We ran r²SCAN+SOC on the (1 1 0) facet of tetragonal La5As4Bi (I4/mmm, no. 139) (12.4-Å-thick slab) (remark: doubtful: it includes the strain energy of another functional's geometry) and found that its surface energy is 0.57 J/m^2.
When the (11-20) facet of rhombohedral Ir3Ru (R-3m, no. 166) (12.1-Å-thick slab) is calculated with rMS-RPBEl (remark: doubtful: it includes the strain energy of another functional's geometry), the surface energy is 3.24 J/m^2.
We ran DFT-PBEsol on the (1 1 0) facet of monoclinic MgCaF4 (C2/c, no. 15) (9.6-Å-thick slab) and found that its surface energy is 0.65 J/m^2.
When the (0 0 1) facet of orthorhombic MgCaGe (Pnma, no. 62) (16.6-Å-thick slab) is calculated with DFT (LDA) (remark: doubtful: it includes the strain energy of another functional's geometry), the surface energy is 0.96 J/m^2.
We ran DFT-PBEsol on the (1 0 0) facet of tetragonal Pt4Si (P4/nmm, no. 129) (5.9-Å-thick slab) and found that its surface energy is 2.00 J/m^2.
We ran rev-vdW-DF2 on the (1 1 0) facet of orthorhombic MoCuO4 (Cmcm, no. 63) (9.6-Å-thick slab) (remark: doubtful: it includes the strain energy of another functional's geometry) and found that its surface energy is 2.11 J/m^2.
When the (101) surface of Ta3W4 (I4/mmm) (9.5 Å film) is calculated with DFT-PBEsol, the surface energy is 3.87 J/m^2.
We ran DFT-PBEsol on the (1 1 0) facet of Heusler SnPd2Tb (9.5-Å-thick slab) and found that its surface energy is 1.06 J/m^2.